1. Ag2InSn in P2/m, 1 + 1 superlattice: WC density of states within about 0.4 eV of the Fermi level 0.337 states/eV per atom
2. ordered PdGe0.5Si0.5 in Pmc21, orthorhombic: LDA density of states within about 0.4 eV of the Fermi level 0.279 states/eV per atom
3. WS2, sheet: optB88-vdW formation energy -0.96 eV/atom
4. GaInAg2Se4 in I-4, tetragonal, superlattice period 1 + 1: GGA-PBEsol formation energy -0.39 eV/atom
5. GaAlNAs in P3m1: SevenNet-l3i5 (machine-learned potential) volume 17.1 Å³/atom
6. SnSeTe, two-dimensional crystal: LDA density of states within about 0.2 eV of the Fermi level 0.420 states/eV per atom
7. SnCsIClBr in Pmmm, orthorhombic, superlattice period 1 + 1: MS2 electron effective mass 0.07 m_e
8. ZnCd3S2TeSe in Pm, monoclinic, superlattice period 1 + 1: Stillinger-Weber (force field) bulk modulus 60 GPa
9. Rh2SiGe in Pmc21, 3 + 3 superlattice: GGA-PBEsol density of states within about 0.4 eV of the Fermi level 0.369 states/eV per atom
10. Sn2Cu3Mn3 in P-3m1, trigonal, superlattice period 2 + 2: GGA-PBE density of states within about 0.4 eV of the Fermi level 0.696 states/eV per atom, spin polarisation near the Fermi level -20.26 %, largest spin moment on one atom 2.817 μB
11. PbSn in P4/mmm, tetragonal, superlattice period 1 + 1: GGA-PBE volume 30.1 Å³/atom
12. MoSSe, two-dimensional crystal, bilayer, 0° twist, Se atop S: GGA-PBEsol (remark: doubtful) electron affinity 5.10 eV